First-principles data

Crystal, Space group, System, Theory, Remark, HSE06 adsorption energy of CO [eV]
Mo3O10Rb2 (110), "C2/c, no. 15", -, the study of adsorption in HSE06 (starting from r²SCAN's structures), -, -0.12
GeScSe (001), "P4/nmm, no. 129", -, the study of adsorption in HSE06 (starting from r²SCAN+rVV10's structures), -, -0.37
Mo3B2, P4/mbm, (201) surface, the study of adsorption in HSE06 (starting from r²SCAN's structures), -, -1.759
AgIn2AsS2, I-4m2, "(100) surface, slab: large", the study of adsorption in HSE06 (starting from r²SCAN+rVV10's structures), -, -0.31
F2Se3SnSr2 (011), "Pnma, no. 62", -, the study of adsorption in HSE06 (starting from r²SCAN's structures), -, -0.23
AgK2NbS4 (001), "Fddd, no. 70", -, the study of adsorption in HSE06 (starting from r²SCAN+rVV10's structures), -, -0.14
ordered Mg0.5Zn0.5Se (100), "Pmn21, no. 31", slab: large, the study of adsorption in HSE06 (starting from r²SCAN's structures), -, -0.40
CdI4Mn (100), "C2/m, no. 12", -, the study of adsorption in HSE06 (starting from r²SCAN's structures), -, 0.00
AgCuGaInTe4 (100), "I-4, no. 82", -, the study of adsorption in HSE06 (starting from r²SCAN's structures), -, -0.06
AgInMg2S4 (010), "Pmn21, no. 31", slab: large, the study of adsorption in HSE06 (starting from r²SCAN's structures), -, -0.30
ordered Cd0.25Zn0.75S (100), "P-43m, no. 215", -, the study of adsorption in HSE06 (starting from r²SCAN's structures), -, -0.13
zinc-blende GeSi, F-43m, (110) surface, the study of adsorption in HSE06 (starting from r²SCAN's structures), -, -0.88
stannite Ag2SnTe4Zn (102), -, slab: large, the study of adsorption in HSE06 (starting from r²SCAN+rVV10's structures), -, -0.16
BeTe4Zn3 (100), "P-43m, no. 215", -, the study of adsorption in HSE06 (starting from r²SCAN+rVV10's structures), -, -0.11
AgGaMgTe3 (010), "Cm, no. 8", -, the study of adsorption in HSE06 (starting from r²SCAN+rVV10's structures), -, -0.35
InGaTe3, Cc, (010) surface, the study of adsorption in HSE06 (starting from r²SCAN's structures), -, -0.21
Bi2SrTe4 (0001), "R-3m, no. 166", -, the study of adsorption in HSE06 (starting from r²SCAN+rVV10's structures), -, 0.00
ordered Mg0.75Cd0.25Te (110), "P-43m, no. 215", slab: large, the study of adsorption in HSE06 (starting from r²SCAN+rVV10's structures), -, -0.47
O6Sn5 (21-1), "P21/c, no. 14", -, the study of adsorption in HSE06 (starting from r²SCAN+rVV10's structures), -, -0.19
wurtzite SeZn (11-20), "P63mc, no. 186", -, the study of adsorption in HSE06 (starting from r²SCAN's structures), -, -0.19
AgInTe3Zn (010), "Cm, no. 8", -, the study of adsorption in HSE06 (starting from r²SCAN+rVV10's structures), -, -0.17
N3Zr4 (31-1), "C2/m, no. 12", -, the study of adsorption in HSE06 (starting from r²SCAN's structures), -, -3.542
AsCd2Ge2P3 (100), "C2, no. 5", -, the study of adsorption in HSE06 (starting from r²SCAN's structures), -, -0.25
luzonite-type In0.25Ga0.75P (100), -, -, the study of adsorption in HSE06 (starting from r²SCAN's structures), -, -0.07
Bi3Br4LaO4 (001), "Amm2, no. 38", -, the study of adsorption in HSE06 (starting from r²SCAN+rVV10's structures), on one of two sides that nearly tie, -0.10
As3Ca2Pt7Ti (001), "I-4m2, no. 119", slab: large, the study of adsorption in HSE06 (starting from r²SCAN's structures), -, -2.082
GeN4PbZn2 (010), "Pmn21, no. 31", -, the study of adsorption in HSE06 (starting from r²SCAN's structures), -, -1.37
Ni5Si3Th (130), "Cmcm, no. 63", -, the study of adsorption in HSE06 (starting from r²SCAN's structures), -, -1.591
Ge2S5Sb2 (0001), "P-3m1, no. 164", -, the study of adsorption in HSE06 (starting from r²SCAN's structures), -, -0.01
Sr2Pt7AlAs3, I-4m2, (001) surface, the study of adsorption in HSE06 (starting from r²SCAN's structures), -, -1.528
Be3Te4Zn (100), "P-43m, no. 215", -, the study of adsorption in HSE06 (starting from r²SCAN+rVV10's structures), -, -0.52
IrSiSr2 (0001), "R3m, no. 160", -, the study of adsorption in HSE06 (starting from r²SCAN's structures), -, -0.644